Calculated properties

compound; symmetry; system; functional; calculated bandgap energy [eV]
LaAuGe2; R-3m, No. 166; -; DFT-HSE06; 0.00
ScAsO4; Pbcn, No. 60; -; GW (G0W0@r²SCAN); 6.26
Ga2Al2AsP2Sb; Cmm2, No. 35; -; HISS; 1.45
Cd4Zn3S5Te2; R3m, No. 160; +1% biaxial strain in the (0001) plane, other dimensions held; HISS; 0.87
ordered Ta0.5Nb0.5Au4; Cmmm, No. 65; -; HISS; 0.00
InCdGaF6; P312; +3.6% biaxial strain in the (0001) plane; MN15-L; 2.51
PoTeSe4; P2/m, No. 10; -; HSE06+D3(BJ); 0.63
GaNbO4; F-43m, No. 216; on the lattice of AlNbO4; DFT-HSE06; 6.70